DFT results

Calculations on hydrogen interstitial defect in a-Ga-Zn-O, Ga/Zn = 1/5 (EF − E_CBM = 0, Δμ = 0 with respect to ½H₂) with r2SCAN (remark: a learned potential made the glass; the activation energy is too high, to judge by measurements) yield a standard deviation over samples of the lowest formation energy plus long-range migration barrier (charge +1) of 0.07 eV. With HSE06, we obtain for interstitial H in a non-crystalline In-Ga-Zn mixed oxide (In:Ga:Zn = 5:1:6 by moles of metal) (EF − E_CBM = 0, Δμ = 0 with respect to ½H₂) (remark: a learned potential made the glass; the activation energy is too high, to judge by measurements) a standard deviation over samples of the lowest formation energy plus long-range migration barrier (charge +1) of 0.11 eV. Calculations on interstitial H in amorphous Ga-Zn oxide (Ga:Zn = 1:1) (Fermi level at the conduction band minimum, against ½H2) with r2SCAN (remark: a learned potential made the glass; the activation energy is too high, to judge by measurements) yield a standard deviation over samples of the lowest formation energy plus long-range migration barrier (charge +1) of 0.05 eV. With HSE06 (relaxed in HSE06), we obtain for V_O in amorphous In-Ga-O (In:Ga = 2:1 at. ratio) (EF − E_CBM = 0, Δμ = 0 with respect to ½O₂) (remark: a learned potential made the glass; not checked against measurements) a standard deviation over samples of the lowest formation energy plus long-range migration barrier (charge +2) of 0.32 eV. Calculations on hydrogen interstitial defect in a-In-Zn-O, In/Zn = 5/1 (EF − E_CBM = 0, Δμ = 0 with respect to ½H₂) with HSE06 (relaxed in HSE06) (remark: a learned potential made the glass; the activation energy is too high, to judge by measurements) yield a standard deviation over samples of the lowest formation energy plus long-range migration barrier (charge +1) of 0.10 eV. With HISS, we obtain for oxygen vacancy in amorphous indium–gallium–zinc oxide (In:Ga:Zn atomic ratio 1:3:6) (EF − E_CBM = 0, Δμ = 0 with respect to ½O₂) (remark: a learned potential made the glass; not checked against measurements) a standard deviation over samples of the lowest formation energy plus long-range migration barrier (charge +2) of 0.41 eV. Calculations on an O vacancy in amorphous InGaZnO4 (cooled at 3 K/ps) (Fermi level at the conduction band minimum, against ½O2) with DD-PBE0 (remark: a learned potential made the glass; not checked against measurements) yield a standard deviation over samples of the lowest formation energy plus long-range migration barrier (charge +2) of 0.17 eV. With r2SCAN, we obtain for hydrogen interstitial defect in a-In-Zn-O, In/Zn = 2/1 (EF − E_CBM = 0, Δμ = 0 with respect to ½H₂) (remark: a learned potential made the glass; the activation energy is too high, to judge by measurements) a standard deviation over samples of the lowest formation energy plus long-range migration barrier (charge +1) of 0.04 eV. Calculations on a-In₂O₃ containing one V_O (EF − E_CBM = 0, Δμ = 0 with respect to ½O₂) with DD-PBE0 (remark: a learned potential made the glass; not checked against measurements) yield a standard deviation over samples of the lowest formation energy plus long-range migration barrier (charge +2) of 0.28 eV. With HSE06 (relaxed in HSE06), we obtain for interstitial H in a non-crystalline In-Ga-Zn mixed oxide (In:Ga:Zn = 1:4:1 by moles of metal) (EF − E_CBM = 0, Δμ = 0 with respect to ½H₂) (remark: a learned potential made the glass; the activation energy is too high, to judge by measurements) a standard deviation over samples of the lowest formation energy plus long-range migration barrier (charge +1) of 0.13 eV. With HISS, we obtain for interstitial H in amorphous In-Ga-Zn oxide (In:Ga:Zn = 1:1:2) (Fermi level at the conduction band minimum, against ½H2) (remark: a learned potential made the glass; the activation energy is too high, to judge by measurements) a standard deviation over samples of the lowest formation energy plus long-range migration barrier (charge +1) of 0.07 eV. With HSE06, we obtain for interstitial H in a non-crystalline In-Ga-Zn mixed oxide (In:Ga:Zn = 2:1:3 by moles of metal) (EF − E_CBM = 0, Δμ = 0 with respect to ½H₂) (remark: a learned potential made the glass; the activation energy is too high, to judge by measurements) a standard deviation over samples of the lowest formation energy plus long-range migration barrier (charge +1) of 0.11 eV. With HSE06, we obtain for hydrogen interstitial defect in a-In-Ga-O, In/Ga = 3/1 (EF − E_CBM = 0, Δμ = 0 with respect to ½H₂) (remark: a learned potential made the glass; the activation energy is too high, to judge by measurements) a standard deviation over samples of the lowest formation energy plus long-range migration barrier (charge +1) of 0.09 eV. Calculations on oxygen vacancy in amorphous indium–gallium–zinc oxide (In:Ga:Zn atomic ratio 2:1:2) (EF − E_CBM = 0, Δμ = 0 with respect to ½O₂) with HISS (remark: a learned potential made the glass; not checked against measurements) yield a standard deviation over samples of the lowest formation energy plus long-range migration barrier (charge +2) of 0.13 eV. Calculations on H_i in a-Ga₂O₃ (EF − E_CBM = 0, Δμ = 0 with respect to ½H₂) with HSE06 (relaxed in HSE06) (remark: a learned potential made the glass; the activation energy is too high, to judge by measurements) yield a standard deviation over samples of the lowest formation energy plus long-range migration barrier (charge +1) of 0.08 eV. Calculations on interstitial H in a non-crystalline In-Ga-Zn mixed oxide (In:Ga:Zn = 5:1:3 by moles of metal) (EF − E_CBM = 0, Δμ = 0 with respect to ½H₂) with HISS (remark: a learned potential made the glass; the activation energy is too high, to judge by measurements) yield a standard deviation over samples of the lowest formation energy plus long-range migration barrier (charge +1) of 0.06 eV. Calculations on V_O in amorphous Ga-Zn-O (Ga:Zn = 1:2 at. ratio) (EF − E_CBM = 0, Δμ = 0 with respect to ½O₂) with HSE06 (remark: a learned potential made the glass; not checked against measurements) yield a standard deviation over samples of the lowest formation energy plus long-range migration barrier (charge +2) of 0.15 eV. Calculations on interstitial H in a non-crystalline In-Ga-Zn mixed oxide (In:Ga:Zn = 4:2:3 by moles of metal) (EF − E_CBM = 0, Δμ = 0 with respect to ½H₂) with DD-PBE0 (remark: a learned potential made the glass; the activation energy is too high, to judge by measurements) yield a standard deviation over samples of the lowest formation energy plus long-range migration barrier (charge +1) of 0.11 eV. Calculations on V_O in amorphous In-Zn-O (In:Zn = 1:3 at. ratio) (EF − E_CBM = 0, Δμ = 0 with respect to ½O₂) with r2SCAN (remark: a learned potential made the glass; not checked against measurements) yield a standard deviation over samples of the lowest formation energy plus long-range migration barrier (charge +2) of 0.30 eV. Calculations on interstitial H in amorphous In-Ga-Zn oxide (In:Ga:Zn = 3:2:1) (Fermi level at the conduction band minimum, against ½H2) with HSE06 (relaxed in HSE06) (remark: a learned potential made the glass; the activation energy is too high, to judge by measurements) yield a standard deviation over samples of the lowest formation energy plus long-range migration barrier (charge +1) of 0.09 eV. Calculations on interstitial H in a non-crystalline In-Ga-Zn mixed oxide (In:Ga:Zn = 1:2:1 by moles of metal) (EF − E_CBM = 0, Δμ = 0 with respect to ½H₂) with DD-PBE0 (remark: a learned potential made the glass; the activation energy is too high, to judge by measurements) yield a standard deviation over samples of the lowest formation energy plus long-range migration barrier (charge +1) of 0.14 eV. Calculations on oxygen vacancy in amorphous indium–gallium–zinc oxide (In:Ga:Zn atomic ratio 3:1:1) (EF − E_CBM = 0, Δμ = 0 with respect to ½O₂) with DD-PBE0 (remark: a learned potential made the glass; not checked against measurements) yield a standard deviation over samples of the lowest formation energy plus long-range migration barrier (charge +2) of 0.27 eV.